First-principles data

Task: estimate the DFT-r2SCAN result for Lu₃Y₂Pt₂In (#121).
Answer: volume 24.9 Å³/atom